First-principles data

[N12] Ag3Ti2 (space group I4/mmm, #139): net moment = 0.21 μB/atom
[r2SCAN] Fe2CoGa (space group P4/mmm): lattice constant a = 3.599 Å, lattice constant c = 3.713 Å
[r2SCAN+SOC] Pb4SeTe3 (space group Pmmm, #47), Bi_Pb (site 2 of 3), 1 of 16 replaced: calculated gap between filled and empty levels = 0.000 eV
[HSE06] Pd5Sn (space group Cmmm, #65), Va_Pd[0] (site 3 of 3), 36-atom simulation cell, Pd-rich chemical potentials (remark: doubtful: it includes the strain energy of another functional's geometry): defect formation energy = 1.35 eV
[HSE06] Pt2RhZn4 (space group I4/mmm, #139), Va_Zn[0], simulation box of 28 atoms: density of states within about 0.4 eV of the Fermi level = 0.215 states/eV per atom
[r2SCAN] La4O2Sn3Sr2(101) slab (space group I4/mmm, #139), slab thickness = 9.7 Å: ionization energy = 2.49 eV
[PBEsol+U] CuBC4N4 (space group P-43m), Co substituting for Cu, 1 in 4: net spin moment of the cell = 2 μB, largest spin moment on one atom = 2.161 μB
[r2SCAN] MgSnZr (space group P4/nmm, #129): volume = 22.2 Å³/atom
[HSE06] Ga4PAs2Sb (space group P3m1), Sn substituting for Sb (site 1 of 2), 1 in 6: substitution energy = 0.69 eV
[optB88-vdW] Hf4Co7Ge6 (space group Im-3m), Pt substituting for Ge, 1 in 12: density of states within about 0.4 eV of the Fermi level = 0.510 states/eV per atom
[HISS+SOC] CdS2Te3Zn4(11-20) slab (space group R3m, #160), slab thickness = 6.2 Å (remark: doubtful: it includes the strain energy of another functional's geometry): surface energy = 0.33 J/m2
[PBEsol] AlAu2(100) slab (space group Pnma, #62), slab thickness = 6.8 Å: work function = 4.67 eV
[r2SCAN+D3(BJ)] FI2KSn (space group P2_1/m, #11), atomically thin sheet, thickness 1 layer: ionization energy = 5.73 eV
[PBEsol] FrLiHgSe2 (space group I-4m2): mean electron mass = 0.11 m_e
[N12] ClCsHORb(010) slab (space group Cm, #8), slab thickness = 10.8 Å: electron affinity = 2.00 eV
[AM05] L12 trinickel silicide, Cd_Ni, 1 of 24 replaced (remark: doubtful: it includes the strain energy of another functional's geometry): substitution energy = 2.17 eV
[r2SCANh] NaHS (space group R3m): calculated widest gap near the Fermi level = 4.573 eV, calculated gap between filled and empty levels = 4.573 eV
[LDA] FeMn3S6 (space group R-3, #148), Ti_Mn (site 1 of 2), 1 of 9 replaced: density of states within about 0.4 eV of the Fermi level = 0.882 states/eV per atom, spin polarisation near the Fermi level = -36.71 %, net spin moment of the cell = 31.08 μB, largest spin moment on one atom = 3.136 μB
[LDA] In5PAs4 (space group Imm2), (010) surface, 10.7 Å film: ionization energy = 5.10 eV
[AM05] CuPd3, (0001) slab, ≈9 Å thick, Cu → Au substitution at the outermost Cu sites: density of states within about 0.2 eV of the Fermi level = 1.260 states/eV per atom
[PBEsol+D3(BJ)] Cs2Li3Br5 (space group C2/m), (010) surface, 8.7 Å film: electron affinity = 1.82 eV
[HSE06] BeCd3Te6Zn2 (space group P1, #1), Va_Zn[0] (site 2 of 2), 24 atoms per supercell, pure elements as reference (remark: doubtful: it includes the strain energy of another functional's geometry): defect formation energy = 3.03 eV
[LDA] CuIrO4 (space group I4_1md, #109) (remark: doubtful: it includes the strain energy of another functional's geometry): energy of formation = -0.99 eV/atom
[PBEsol] Co5FeZn2(100) slab (space group I4/mmm, #139), slab thickness = 5.9 Å: calculated band gap = 0.00 eV
[SevenNet-0 (machine-learned potential)] AgSbSn(110) slab (space group F-43m, #216), slab thickness = 7.1 Å: surface energy = 0.27 J/m2
[r2SCAN+rVV10] GeS2Se2Sn (space group P2_1/m, #11), In_Sn, 1 of 4 replaced: lattice constant a = 6.288 Å, lattice constant b = 3.610 Å, lattice constant c = 12.18 Å, mean distance from the doped site to its 6 nearest neighbours = 2.658 Å, change in volume per atom = -0.042 %
[r2SCAN] InPd3(0001) slab (space group P6_3/mmc, #194), slab thickness = 6.8 Å: surface energy = 1.32 J/m2
[OFR2] NiTa2O6 (space group P42/mnm), Sn substituting for Ta, 1 in 8: net spin moment of the cell = 7 μB, largest spin moment on one atom = 1.598 μB
[HSE06] PbSnSSe (space group Pm), sheet, 2 layers: calculated band gap = 0.36 eV
[M11] cubic perovskite strontium metasilicate: calculated widest gap near the Fermi level = 11.14 eV, calculated gap between filled and empty levels = 11.14 eV
[SevenNet-l3i5 (machine-learned potential)] Ag4HfMg5 (space group P4/mmm, #123), Va_Hf[0], 40 atoms per supercell, pure elements as reference: defect formation energy = 1.29 eV
[PBEsol] BaSiSnSrZn2 (space group P3m1, #156): energy of formation = -0.46 eV/atom